[DFT-r2SCAN] α-quartz germanium oxide, defect pair of a substitutional P impurity at the Ge site and a substitutional Y impurity at the Ge site, charge 0, C1 symmetry, atom: the defect's P, with 4 O as neighbours: Einstein frequency along the stiffest axis (all other atoms fixed) = 826 cm-1, Einstein wavenumber along the intermediate principal axis (all other atoms fixed) = 710 cm-1, single-atom vibrational frequency in the softest direction with all other atoms frozen = 694 cm-1
[PBE0-D3(BJ)/SMD//B3LYP-D4 with no outer waters] aqueous conversion of [HfF4(H2O)4] (dodecahedral, singlet) to [HfF4(H2O)3] (capped trigonal prismatic, singlet), balanced by liquid water (remark: not checked against measurements): standard-state Gibbs free energy change (25 °C) = -18.6 kJ/mol
[RPBE] diffusion of the interstitial N in bulk NiAl (remark: the same calculation in r2SCAN missed its lab check): energy barrier for migration = 0.41 eV
[LAK on r2SCAN geometries] bulk ZnO (P63mc) in which germanium occupies 6.25% of the zinc positions (impurity density 2.6×10²¹ cm⁻³), periodic array of neutral dopants, at the undoped r2SCAN lattice, site symmetry m, no spin-orbit coupling (remark: not checked against measurements): doping shift ΔE_v of the lowest-energy component of the split VB edge = -0.189 eV, spectral weight of the lowest sublevel of the split valence band edge = 16 %, doping shift ΔE_v of the second-lowest-energy component of the split VB edge = -0.050 eV, SW of the 2nd-lowest VBM sublevel = 36 %, doping-induced energy shift of the 3rd-lowest sublevel of the split valence band edge = -0.001 eV, spectral weight of the third-lowest component of the split valence band edge = 13 %